Calculated properties

formula; symmetry; system; method; remark; result
4H-carborundum; No. 186; scandium–magnesium defect pair (Sc_Si–Mg_Si), 4H polytype, charge 0, spin 3/2, on the hexagonal site of Si and the quasi-cubic site of Si, about Cs symmetry, nucleus: C with 3 Si at 1.88 to 1.89 Å and 1 Mg at 2.12 Å, 3.55 Å from the atom with the most spin; r²SCAN on HSE06 geometries; "the ground state is unsure; in a test radical the isotropic part was over 25% off the all-electron value"; "isotropic ¹³C hyperfine coupling a 23.6 MHz; axial ¹³C hyperfine coupling b (A∥ = a + 2b) 14.1 MHz"
carbon; No. 227; beryllium–aluminum defect pair (Be_C–Al_C), charge +1, spin 1, about C3v symmetry, nucleus: C with 3 C at 1.51 to 1.58 Å, 1 Be at 1.66 Å and 1 Al at 2.14 Å, 3.02 Å from the atom with the most spin, mean of 3 alike; HSE06; -; "isotropic ¹³C hyperfine coupling a 4.04 MHz; axial ¹³C hyperfine coupling b (A∥ = a + 2b) 2.32 MHz; net spin on the atom (in its Voronoi cell) 0.034 electrons; net s spin on the atom (in its PAW sphere) 0.002 electrons; net p spin on the atom (in its PAW sphere) 0.025 electrons"
ferroelectric orthorhombic hafnium dioxide; -; hydrogen–carbon defect pair (H_i–C_O), charge 0, spin 1/2, on the O site with 3 Hf at a mean 2.10 Å, about C1 symmetry, nucleus: C with 1 H at 1.10 Å and 3 Hf at 2.14 to 2.29 Å, part of the defect and with the most spin; r²SCAN on HSE06 geometries; "this charge is never the stable one; the electron may be partly the host's own; in a test radical the isotropic part was over 25% off the all-electron value"; "isotropic ¹³C hyperfine coupling a 92.0 MHz; axial ¹³C hyperfine coupling b (A∥ = a + 2b) 63.8 MHz"
monoclinic ZrO2; P21/c; C on O's site next to Ga on Zr's site, charge 0, spin 1/2, on the O site with 3 Zr at a mean 2.09 Å, about C1 symmetry, nucleus: C with 1 O at 1.43 Å, 1 Ga at 1.92 Å and 2 Zr at 2.21 to 2.76 Å, part of the defect and with the most spin; DD-PBE0 on HSE06 geometries; this charge is never the stable one; "isotropic ¹³C hyperfine coupling a 95.8 MHz; axial ¹³C hyperfine coupling b (A∥ = a + 2b) 66.3 MHz; net spin on the atom (in its Voronoi cell) 0.718 electrons"